Calculated properties

r²SCAN on HSE06 geometries run on InGaZnO₄ (space group P2/m, monoclinic), point defect Zn_{Ga}, Ga and Zn ordered in rows, charge +1, spin 1, about Cs symmetry, nucleus: Ga with 5 O at 1.85 to 2.15 Å, 1.93 Å from the atom with the most spin, mean of 2 alike (remark: a mean over unlike nuclei or directions) finished: net unpaired spin inside the atomic Voronoi polyhedron = -0.005 electrons
r²SCAN+rVV10 run on Si(100)(2×1)-H, one H atop each dimer atom, etch step (*Si)2(*SiH)SiCl + HCl(g) → (*Si)2SiCl2 + *SiH2 (HCl breaking the Si-Si dimer bond), periodic surface cell, 1.18 nm² in area finished: length of the newly formed Si-Cl bond in the product = 2.07 Å, length of the newly formed Si-H bond in the product = 1.48 Å
scalar-relativistic CCSD(T) run on single gas-phase pair of neutral Br and Hf atoms, lowest state found, E(AB) − E(A) − E(B) (remark: not checked against measurements) finished: interaction potential at an internuclear distance of 0.6 Å = 1567.1 eV, interaction potential at an internuclear distance of 0.7 Å = 868.5 eV, interaction potential at an internuclear distance of 0.8 Å = 515.1 eV, interaction potential at an internuclear distance of 0.9 Å = 319.8 eV, interaction potential at an internuclear distance of 1 Å = 203.4 eV
PBEsol on r²SCAN+rVV10 geometries run on rutile TiO₂/HfO₂ (001) superlattice, 3/3 cation-plane stacking, zero stress, Pm symmetry, ideal rutile axes a ≤ b (remark: not checked against measurements; functionals give different space groups) finished: average Born effective charge of O along the a axis = -2.86 e, average Z*_bb(O) = -2.82 e, mean Z*_cc(O) = -3.38 e
hybrid DFT (HSE06) run on C (space group Fd-3m), vacancy of C next to interstitial H, charge -2, spin 1/2, about Cs symmetry, nucleus: C with 4 C at 1.51 to 1.56 Å, 1.51 Å from the atom with the most spin, mean of 2 alike finished: ¹³C hyperfine tensor eigenvalue with the smallest absolute value = -4.37 MHz, intermediate-magnitude principal value of the ¹³C hyperfine tensor = -9.80 MHz, ¹³C hyperfine tensor eigenvalue with the largest absolute value = -9.87 MHz, core spin-polarisation contribution to the ¹³C Fermi contact term = 0.79 MHz
harmonic transition-state theory on r²SCAN+rVV10//rev-vdW-DF2 run on decomposition of surface-bound CHCCHCCH to surface-bound CHCCH and CHC on aluminum-terminated RuAl(100) (remark: the same calculation in rev-vdW-DF2 missed its lab check on barriers; no saddle was found on the path) finished: log10 k_f(200 °C) in s⁻¹ = -3.5, log10 k_f(300 °C) in s⁻¹ = -0.4, log10 k_f(400 °C) in s⁻¹ = 1.8, common logarithm of the rate constant of the back reaction in s⁻¹ per site, at 300 °C and unit coverages = 8.8
PW6B95-D3(BJ)//ωB97X-D3(BJ) run on homogeneous gas reaction AlH(CH₃)₂ + O → Al(CH₃)₂ + OH (abstraction by O) finished: enthalpy of reaction at 298 K = -75.9 kJ/mol
HSE06 ΔSCF on r²SCAN+rVV10 geometries run on dried non-crystalline SiO₂ with strained, surface-exposed Si and free OH at an areal density of 1.4 nm⁻², C atom (in C9H24N3Zr; bonded to 3 H and N; C-N 1.45 Å) of reacted Zr(NEtMe)4 (split into C9H24N3Zr (on O and Si) and C3H8N (on Si)), surface coverage 0.69 nm⁻² (remark: not checked against measurements; one small patch, and a learned potential made the glass; the surface is metastable, as it has a lower form; other products may be lower) finished: C 1s photoemission binding-energy shift ΔE_b from the C site bonded to 3 H and N in an isolated TEMAZr molecule = -0.65 eV
DD-PBE0 on HSE06 geometries run on monoclinic Ga₂O₃, point defect W_{Ga}, charge +2, spin 1/2, on the Ga site with 6 O at a mean 2.00 Å, about Cs symmetry, nucleus: Ga with 4 O at 1.82 to 1.91 Å, 3.51 Å from the atom with the most spin, mean of 2 alike (remark: the isotropic part lacks core polarization) finished: Fermi contact term for ⁶⁹Ga = 14.3 MHz, ⁶⁹Ga anisotropic hyperfine parameter b (A∥ = a + 2b) = 0.92 MHz
RPBE//rev-vdW-DF2 run on the reaction CCCC* → 2 C2* on Al-terminated Al3Ti(110) (remark: not checked against measurements) finished: surface reaction energy ΔE, each adsorbate in its own cell = 0.03 eV
PBE0-D3(BJ)//ωB97X-D3(BJ) run on an intermediate of the gas-phase ligand exchange Ni(CH2CHCH2)2 + SiH2Cl2 → Ni(CH2CHCH2)Cl + SiH2ClCH2CHCH2, singlet, whose only reacting bonds are the old Ni-C and the new Ni-Cl and the new Si-C, off the path (remark: not checked against measurements) finished: enthalpy at 298 K with respect to the infinitely separated reactants = 45.4 kJ/mol
DFT (r2SCAN) run on non-crystalline In–Ga–Zn oxide with [In]:[Ga]:[Zn] = 1:2:1, O atom (bonded to 1 Ga and 3 Zn; to 1 Ga and 2 Zn without the defect; 2.95 Å from the defect) at interstitial H (charge -1; as H on metal; nearest metals Zn at 1.5 Å, Ga at 2.1 Å, In at 3.3 Å, Zn at 3.4 Å and Ga at 3.5 Å) (remark: such values missed their lab check; a learned potential made the glass; usually not the lowest form at this charge; includes a lasting rearrangement of the glass) finished: ¹⁷O QCC (C_Q) = 4.20 MHz, quadrupolar asymmetry = 0.48
ωB97X-D3(BJ) run on gaseous tBuCOOH⁺, doublet, cation of: pivalic acid finished: lowest integrated Hirshfeld spin density on a single CH₃ group = 0.01, maximum Hirshfeld α − β electron population of any one CH₃ group = 0.08, lowest Hirshfeld spin population on one C atom that bears no H = 0.11, highest Hirshfeld spin population on one C atom that bears no H = 0.17, spin population (Hirshfeld) of the OH moiety = 0.04, Hirshfeld ρ_spin(O not bonded to H) = 0.51
r²SCAN+rVV10 run on Hf(OiPr)4 adsorbed on TiN(111), with a full layer of O in the places of the next N, coverage 0.68 per nm², intact (remark: an idealized termination; at best metastable, as a reacted form is lower in r2SCAN+rVV10; a bond of the surface opens) finished: E_def,surf = 1.47 eV, energy cost of distorting the adsorbate from its free geometry to its adsorbed geometry = 0.81 eV, interaction term of the adsorption energy, with adsorbate and surface in their deformed geometries = -4.33 eV, nonlocal dispersion contribution to the adsorption energy = -0.91 eV
PBE0-D3(BJ)/SMD//B3LYP-D4 run on the aqueous cleavage of the Si-H bond of Si-H at a corner of a ten-atom cage cut from silicon and capped with H, as on a (111) face (a cluster model of silicon) by water, 3 further explicit waters, in pure water, associative path (remark: this method missed its lab check) finished: Gibbs free energy of activation ΔG‡ at 25 °C for the greatest climb from the reactants or any previously reached minimum = 135.1 kJ/mol, log10(k_Eyring/s⁻¹) per bond at 25 °C in pure water = -10.9
RPBE run on single Ru adatom on Ta(110) with Zr in a quarter of its top layer (remark: the same calculation in r2SCAN+rVV10 missed its lab check on metal adatoms; the added element's arrangement is assumed) finished: ΔE_ads from the free atom (negative = exothermic) = -6.593 eV
DFT (r2SCAN) run on non-crystalline In–Ga–Zn oxide with [In]:[Ga]:[Zn] = 2:1:1, O atom (bonded to 1 In and 2 Ga; 3.84 Å from the defect) at interstitial H (charge +1; as a hydroxyl; nearest metals In at 2.4 Å, In at 2.5 Å, Ga at 2.6 Å, In at 2.8 Å and In at 3.0 Å) (remark: not checked against measurements; a learned potential made the glass; without the cell's charged background, about 0.2 eV higher per unit of positive charge; with the core hole its sign may differ) finished: initial-state O 1s core-level binding energy shift relative to the O average in the defect-free film = 0.85 eV, O 1s binding energy shift in the initial-state approximation, relative to the same atom without the defect = 0.07 eV
DFT (r2SCAN) run on MoSi2 (space group I4/mmm), C11b structure, in uniaxial strain normal to (100), lateral lattice held (remark: not checked against measurements; in r2SCAN an instability sets in before the peak) finished: theoretical strength in uniaxial strain, taken at the first true-stress peak = 45.5 GPa, engineering tensile strain at peak stress = 21 %, ideal strength normalized by the longitudinal modulus = 0.108
hybrid DFT (HSE06) run on A-La₂O₃, F_{O}–Vac_{La} center, most stable configuration of each charge state (remark: the supercell may bias an open shell's anisotropy; not checked against measurements) finished: CTL (-2/-3) referenced to the valence band edge, cell volume changed hydrostatically by -1.5% = 5.257 eV, CTL (-2/-3) referenced to the valence band edge, cell volume changed hydrostatically by +1.5% = 5.222 eV, ε(-2/-3) − E_VBM at -2% biaxial (001) strain = 5.277 eV, defect level E(-2/-3) − E_v in the most stable orientation, uniaxially stressed along [100] to -1% strain = 5.225 eV, defect level E(-2/-3) − E_v in the most stable orientation, uniaxially stressed along [100] to +1% strain = 5.221 eV
DD-r²SCAN run on monoclinic HfO₂, point defect Mo_{Hf}, net spin moment: 0 μB for charge +2, 1 μB for charge +1 finished: generalised configuration coordinate offset ΔQ between the +2 and +1 charge states = 1.80 amu^½ Å, maximum displacement of any atom between the q = +2 and q = +1 geometries = 0.13 Å
DFT (r2SCAN) run on non-crystalline In–Ga–Zn oxide with [In]:[Ga]:[Zn] = 10:1:1, O atom (bonded to 3 In; 3.79 Å from the defect) at interstitial H (charge -1; as H on metal; nearest metals In at 1.8 Å, In at 2.7 Å, In at 2.7 Å, In at 3.1 Å and In at 3.1 Å) (remark: not checked against measurements; a learned potential made the glass; usually not the lowest form at this charge; without the cell's charged background, about 0.2 eV higher per unit of positive charge; with the core hole its sign may differ) finished: initial-state O 1s core-level binding energy shift relative to the O average in the defect-free film = 0.10 eV, O 1s binding energy shift in the initial-state approximation, relative to the same atom without the defect = -0.03 eV
HSE06 on r²SCAN geometries run on amorphous In-Ga-O with In:Ga = 1:1, Ga atom (bonded to 4 O at 1.81 to 1.89 Å) (the lower in coupling of 2 such), pristine structure from quench run 2 (remark: such values missed their lab check; a learned potential made the glass) finished: gallium-71 quadrupolar coupling C_Q = -27.3 MHz
r²SCAN+rVV10 run on hydroxylated α-Al₂O₃ substrate, (0001) face, bridging OH site density 15.3 nm⁻², reaction O-H* + ZrCp(NMe2)3 → O-Zr(C5H5)(NMe2)2* + HNMe2 (first ligand exchange), slab model with a 1.37 nm² lateral cell (remark: this method missed its lab check on barriers) finished: ΔE‡ (from the adsorbed state) = 1.11 eV, E_TS relative to separated reactants = 0.07 eV, barrier for the back reaction of the adsorbed products = 0.39 eV
DFT (r2SCAN) run on wurtzite-type Al₀.₆₇Sc₀.₃₃N with gallium substituted on 16.7% of the cation sites, (0001) film, in-plane biaxial strain +1%, a single quasi-random Al₂₄Sc₁₆Ga₈N₄₈ configuration (remark: not checked against measurements) finished: longitudinal sound velocity v_33^D = 8.14 km/s